Calculated properties

Within r²SCAN+rVV10, non-crystalline Si-Al-B-O-N (cation ratio Si:Al:B = 75:16:9, N/(N+O) = 0.55) (remark: a learned potential made the glass) is found to have an electronic dielectric constant of 3.22 and a static dielectric constant of 6.71.